Computed values

SrRh2BP [P4/nmm]
functional: DFT-r2SCAN
cell volume per atom: 17 Å3/atom